Computed values

formula; symmetry; system; theory; remark; result; lab value
PdGeTe3; C2/m, no. 12; -; rev-vdW-DF2; -; "589 nm reflectivity 48.33 %; index of refraction at 589 nm 3.150; extinction coefficient at 589 nm 2.676; index of refraction at 193 nm 1.338; extinction coefficient at 193 nm 1.990"; -
In; Immm, no. 71; -; r2SCAN; -; "589 nm reflectivity 88.42 %; index of refraction at 589 nm 1.228; extinction coefficient at 589 nm 6.119; index of refraction at 193 nm 0.123; extinction coefficient at 193 nm 1.870"; In (I4/mmm): refractive index = 1.5 (at 800 nm)
Ba2Ag4CuGe3; P-4m2, no. 115; -; r2SCAN-L; -; "589 nm reflectivity 55.13 %; index of refraction at 589 nm 1.964; extinction coefficient at 589 nm 2.953; index of refraction at 193 nm 1.125; extinction coefficient at 193 nm 1.697"; -
CuGeP2; I-42d, no. 122; -; r2SCAN; -; "589 nm reflectivity 14.04 %; index of refraction at 589 nm 1.906; extinction coefficient at 589 nm 0.651; index of refraction at 193 nm 1.906; extinction coefficient at 193 nm 2.367"; -
CuTiO3; Pnma, no. 62; -; PBEsol; -; "589 nm reflectivity 28.60 %; index of refraction at 589 nm 3.086; extinction coefficient at 589 nm 0.769; index of refraction at 193 nm 1.930; extinction coefficient at 193 nm 1.332"; -
TiPd3; Pmmn; -; r2SCAN; -; "589 nm reflectivity 57.38 %; index of refraction at 589 nm 4.384; index of refraction at 193 nm 0.884; extinction coefficient at 193 nm 2.107"; -
RhCo3Ag3Au; P-4m2, no. 115; -; r2SCAN; doubtful: it relaxed to a cell whose proportions differ from the given one's by over 8%; "589 nm reflectivity 63.42 %; index of refraction at 589 nm 2.123; extinction coefficient at 589 nm 3.669; index of refraction at 193 nm 1.274; extinction coefficient at 193 nm 1.564"; -
ScTiRu6B; I-4m2, no. 119; -; PBEsol; -; "589 nm reflectivity 64.30 %; extinction coefficient at 589 nm 4.397; index of refraction at 193 nm 1.124; extinction coefficient at 193 nm 2.145"; -
Pb2SnNb3O9; Cmmm, no. 65; -; r2SCAN; -; "589 nm reflectivity 40.97 %; index of refraction at 589 nm 0.427; extinction coefficient at 589 nm 0.926; index of refraction at 193 nm 2.121; extinction coefficient at 193 nm 2.024"; -
H6MnO3F3; R3m, no. 160; -; r2SCAN; -; "589 nm reflectivity 2.944 %; index of refraction at 589 nm 1.414; extinction coefficient at 589 nm 0.007; index of refraction at 193 nm 1.446; extinction coefficient at 193 nm 0.319"; -
V3B2; P4/mbm; -1.6% biaxial strain in the (001) plane; SCAN; -; "589 nm reflectivity 54.70 %; index of refraction at 589 nm 3.629; extinction coefficient at 589 nm 3.259; index of refraction at 193 nm 1.969; extinction coefficient at 193 nm 2.301"; -
Pd6Cu2B; Fm-3m; +3% biaxial strain in the (001) plane, other dimensions held; PBEsol; -; "589 nm reflectivity 63.39 %; index of refraction at 589 nm 2.075; extinction coefficient at 589 nm 3.635; index of refraction at 193 nm 1.512; extinction coefficient at 193 nm 1.631"; -